A Ga_Ge⁰ center in Y₃RuGa₃Ge₂ (No. 157) (27-atom cell, μ_i = μ_i(pure element)) was studied in r2SCAN, where its formation enthalpy equals 0.41 eV.
Pt₂Ni₃CuAl₆ (No. 8) was studied in r²SCAN+SOC, where its density of states within about 0.4 eV of the Fermi energy equals 0.303 states/eV per atom.
Within LDA, Fe2CoPt7Ni4 (P4mm) is found to have a density of states within about 0.4 eV of the Fermi energy of 1.419 states/eV per atom, a degree of spin polarisation around E_F of -21.31 % and a maximum atom-resolved spin moment of 2.693 μB.
Within HSE06, a (110)-oriented surface of MgZrRhZn (No. 216) (9.1 Å thin film) (remark: doubtful: it includes the strain energy of another functional's geometry) is found to have a surface energy γ of 1.48 J/m².
A (100)-oriented surface of SrS₃ (No. 41) (6.7 Å thin film) was studied in PBEsol, where its surface energy γ equals 0.31 J/m².
Within BEEF-vdW, SrZnGa₂ (No. 63) (remark: doubtful: it includes the strain energy of another functional's geometry) is found to have an enthalpy of formation of -0.33 eV/atom.
A (110)-oriented surface of Rb₃CoH₆ (No. 225) (11.9 Å thin film) was studied in PBEsol, where its surface energy γ equals 0.36 J/m².
Within PBEsol, a Hᵢ⁰ center in TaIrCoAl (No. 160) (32-atom host supercell) is found to have a maximum host-atom displacement of 0.270 angstrom.
A Ga_Sn center in BeSnPAs (No. 24) (substitution level 1/8) was studied in PBEsol (remark: doubtful), where its substitution energy E_sub equals -0.04 eV.
Within PBEsol+DMFT, BaPdO₃ (No. 12) is found to have a largest persistent d-electron local moment in the paramagnet of 0.000 μB and a largest instantaneous d-electron local moment of 1.106 μB.
An In_Mg center in MgY₂Rh (No. 123) (substitution level 1/8) was studied in optPBE-vdW (remark: doubtful: it includes the strain energy of another functional's geometry), where its substitution energy E_sub equals -1.03 eV.
Within PBEsol, vanadium at the Pt position in CuPtF₆ (No. 2) (substitution level 1/6) is found to have a total spin magnetic moment of the cell of 5 μB and a maximum atom-resolved spin moment of 0.633 μB.
WNi₂Ru₂ (No. 12) was studied in PET-OMat-S (machine-learned potential), where its K_0 equals 256 GPa.
Within r2SCAN, Pb₃Te₂Br₂ (No. 2) is found to have an a of 4.580 angstrom, a lattice parameter b of 7.920 angstrom, a unit-cell edge length c of 7.956 angstrom, a density of 6.418 g cm⁻³, a nearest-neighbor distance averaged over all atoms of 3.083 angstrom and a Te–neighbour distance averaged over the 5 closest atoms of 3.203 angstrom.
Within GW (G0W0@PBEsol), P substituting for As (site 4 of 7) in Ga4Al3As7 (Imm2) (1 in 14) is found to have a theoretical maximum gap around the Fermi energy of 1.742 eV and a theoretical energy of the lowest unoccupied state relative to the highest occupied state of 1.742 eV.
A (112̄0)-oriented surface of WAlN₂ (No. 156) (4.5 Å thin film) was studied in HSE06 (remark: doubtful: it includes the strain energy of another functional's geometry), where its surface energy γ equals 1.77 J/m².